Simulation summary

At the DFT-HSE06 level, CGe$_2$Si$_5$ [I$\bar{4}$2m, no. 121] (+0.75% shear deformation between [110] and [001]) shows a computed smallest direct gap of 0.849 eV, an energy relative to the unstrained cell of 0.303 meV/atom and a shear stress of 0.734 GPa.
At the HSE12s level, the Ta-Ru compound Ta$_5$Ru [C2/m, no. 12] shows a volume of 17.1 Å³/atom.